DFT results

Al2Ga2NP3 (P3m1) was studied in AM05 (remark: doubtful: the gap is so narrow that the bands may be crossed or inverted), where its calculated electronic band gap equals 0.1 eV.

AsS2 (P-3m1) was studied in PET-OMAD-S (machine-learned potential) (remark: doubtful: it includes the strain energy of another functional's geometry), where its E_f equals 0.0 eV/atom.

Within DFT-r2SCAN, Co3GeSi (Cmcm) (FM) (remark: doubtful) is found to have a volume of 12 Å³/atom.

Co5Al (P-62m) (-2% biaxial strain in the (0001) plane) was studied in PBEsol+SOC, where its total magnetic moment per atom equals 1.1 μB/atom.

Within DFT-PBEsol, AuCaCuSn2 (P1) is found to have a DOS within ~0.4 eV of EF of 0.381 states/eV per atom and a ΔE relative to the P2/c configuration of 2.298 meV per atom.

Se6SnTe4Ti4 (P3m1) was studied in DFT-HSE06, where its calculated electronic band gap equals 0.0 eV.

Al4CuNi5 (P4/mmm) was studied in N12, where its volume equals 11 Å³/atom.

Within BEEF-vdW, Fe2C (I4/mcm) (at 12 GPa) is found to have a calculated electronic band gap of 0.0 eV.

Within r2SCAN+rVV10, silver chromium thiophosphate (P2/c) (under uniaxial strain of +2.4% in the [001] direction, other dimensions fixed) (remark: not the ground state) is found to have a mean nearest-neighbor separation of 2.127 Å, a minimum distance from Cr to its nearest neighbors of 2.432 Å and a longest Cr–X distance (X = first-shell neighbor) of 2.470 Å.

InIrLi2 (I4/mmm) was studied in LAK (remark: doubtful), where its DOS within ~0.2 eV of EF equals 0.335 states/eV per atom and its mean Fermi velocity ⟨vF⟩ equals 7.845 10⁵ m/s.

V5CrRu4 (P4/mmm) was studied in DFT-PBEsol, where its incompressibility equals 271 GPa.

BiCd2Cl (R3m) was studied in WC, where its DOS within ~0.2 eV of EF equals 0.209 states/eV per atom and its mean Fermi velocity ⟨vF⟩ equals 4.384 10⁵ m/s.

Al7AsSb6 (I-4m2) was studied in DFT-HSE06, where its cell parameter a equals 4.314 Å, its c lattice constant equals 42.67 Å, its volumetric mass density equals 4.157 g/cm3 and its mean nearest-neighbor separation equals 2.633 Å.

Within r2SCANh, C6H10N2O4 (Ibam) (at p = 1.5 GPa) is found to have a calculated electronic band gap of 2.2 eV.

Within DFT-r2SCAN, Pt3Sb2Sn (Cmcm) is found to have a DOS within ~0.4 eV of EF of 0.418 states/eV per atom.

tantalum arsenide (I41md) (+5.4% [110]/[001] shear strain) was studied in SOGGA, where its E_strain equals 14.02 meV per atom and its shear stress component equals 5.192 GPa.